- Ca2ZnCoSi4O12 (#5): PET-OMat-S (machine-learned potential) bulk modulus B0 97 GPa